Calculated properties

pseudomorphic nickel on tungsten (100) by rev-vdW-DF2 (remark: the same calculation in r2SCAN+rVV10 missed its lab check on wetting) => energy per atom to add ML 1, referenced to strain-free bulk metal (negative if wetting) -0.81 eV, per-atom energy of added monolayer 2 with the unstrained bulk metal as zero -0.18 eV, per-atom energy of added monolayer 3 with the unstrained bulk metal as zero 0.43 eV, change in surface free energy from the first ML at 0 K, with the metal chemical potential set to the bulk metal -1.29 J m⁻², energy per atom to bury the first monolayer beneath the top substrate layer 1.13 eV
gas-phase ion-pair formation e⁻ + SiMe(NHMe) → SiMe⁻ + NHMe⁺ (rearranged) + e⁻ by ωB97M-V//ωB97X-D3(BJ) (remark: not checked against measurements) => thermochemical onset at 0 K 9.59 eV
bare W(110) slab, reaction [C5H14NSi]* + SiH(NMe2)3 → NMe2* + [C5H14NSi]SiH(NMe2)2* (SiH(NMe2)3 = tris(dimethylamino)silane) at a full inhibitor layer of (dimethylamino)trimethylsilane (bound by SiMe3(NMe2) → SiC5H14N* + ½ H2; 2.0 per nm²), in-plane cell area 1.48 nm² by r²SCAN+rVV10 (remark: not checked against measurements; from a constrained structure, not a true saddle) => TS energy relative to separated reactants 3.50 eV, energy barrier with respect to the adsorbed state 4.12 eV
heavily doped InAs (F-43m) with 3.12% substitution of As by Si ([Si] = 5.6×10²⁰ cm⁻³), neutral dopants in a periodic supercell, lattice constants fixed at the undoped r2SCAN+rVV10 values, without SOC by LAK on r²SCAN geometries (remark: not checked against measurements) => valence band maximum relative to the Fermi level 0.165 eV, distance of the Fermi level below the bottom of the conduction band 0.751 eV
Ge-doped tetragonal ZrO₂ (P42/nmc, 12.5% cation substitution) with dopants sequentially filling adjacent cation planes perpendicular to the a axis of the polar phase, no external stress, supercell composition Zr₂₈Ge₄O₆₄ by HSE06 on r²SCAN+rVV10 geometries (remark: the same calculation in r2SCAN+rVV10 missed its lab check) => relative energy with respect to the ferroelectric Pca2_1 phase 11.4 meV per formula unit
bond scission of adsorbed CH₃N(CH₂)CH₂CN(CH₃)CH₃ that gives CH₃N(CH)CH₂CN(CH₃)CH₃* and H* on nickel (111) by rev-vdW-DF2 => dTS(C-H), breaking bond 1.64 Å, magnitude of the imaginary frequency at the transition state in the rigid-slab approximation 884 1/cm, net Bader charge on the adsorbate in the activated complex -0.58 e, change in forward activation energy on including zero-point energy -0.16 eV
Heusler LuPd2In (Fm-3m), r2SCAN structure by r²SCAN + Boltzmann transport with a constant mean free path (remark: not checked against measurements) => orbital MR (B ⊥ I, Bλ = 100 T nm, three-axis average) 1.1 %, orbital MR (B ⊥ I, Bλ = 1000 T nm, three-axis average) 31 %, orbital contribution to the longitudinal magnetoresistance at Bλ = 100 T nm, averaged over x, y and z 0.39 %, orbital contribution to the longitudinal magnetoresistance at Bλ = 1000 T nm, averaged over x, y and z 10 %
reaction NiCp(NO)* → Ni(NO)* + (Cp)* on Ni/Si-terminated NiSi(111) by harmonic transition-state theory on optB88-vdW//rev-vdW-DF2 (remark: the same calculation in rev-vdW-DF2 missed its lab check on barriers; DFT didn't follow the whole path) => log10 kf(200 °C) in s⁻¹ 0.5, log10 kf(300 °C) in s⁻¹ 2.6, log10 kf(400 °C) in s⁻¹ 4.1, base-10 logarithm of the per-site reverse rate constant in s⁻¹ at 300 °C and unit coverages -0.7, log₁₀ of the surface reaction probability per collision from the gas phase at 300 °C 0.0
amorphous InGaZnO4, Zn atom (bonded to 5 O; 3.73 Å from the defect) at an O vacancy (charge +2; the missing O was bonded to 2 In, 1 Ga and 1 Zn; nearest metals Ga at 2.2 Å, Zn at 2.4 Å, In at 2.4 Å, In at 3.0 Å and Zn at 3.4 Å) by DFT-r2SCAN (remark: not checked against measurements; a learned potential made the glass; without the cell's charged background, about 0.2 eV higher per unit of positive charge; with the core hole its sign may differ) => initial-state Zn 1s binding energy relative to the average for zinc in the defect-free film -0.08 eV, defect-induced initial-state shift in the Zn 1s binding energy of the same atom 0.12 eV
dissociation of adsorbed SiH₃Cl into adsorbed SiH₃ and an adsorbed Cl atom on Si-terminated MnP-type RhSi(011) (axes b < a < c) by rev-vdW-DF2 (remark: this method missed its lab check; the saddle is mainly another motion than the bond's breaking) => intrinsic activation energy of the surface step, from the adsorbed reactant 0.00 eV, transition-state energy relative to the gas-phase reactant -0.61 eV
a-SiO₂ (4.1 Si-CH₃/nm²), O atom (in a molecule with no bond to the surface; bonded to C and Si; one of 3 alike) of intact adsorbed (3-aminopropyl)triethoxysilane, adsorbate coverage of 0.69 per nm² by HSE06 ΔSCF on r²SCAN+rVV10 geometries (remark: its lab check passed, but had no case like this; one small patch, and a learned potential made the glass) => O 1s XPS binding energy referred to the vacuum level of the surface before adsorption and calibrated to a single measured peak 536.92 eV, EB(O 1s) − EB(substrate O 1s) -0.36 eV
Si-site C at the coincidence heterointerface of CoSi₂(111) (Si termination) with Ti(0001), one impurity atom per 0.86 nm², near-coincidence match of 7:12 surface cells, in-plane rotation 10.9°, misfit accommodated by straining the titanium -2.2% and -2.2% by RPBE (remark: not checked against measurements; an idealized interface, with no sites tried inside the Ti; the partner has distorted; the interface was relaxed in a higher electronic state; the solute relaxes over 1 Å off that site) => solute segregation energy to the energetically preferred site from a substitutional site in bulk CoSi₂ (negative if bound) -2.32 eV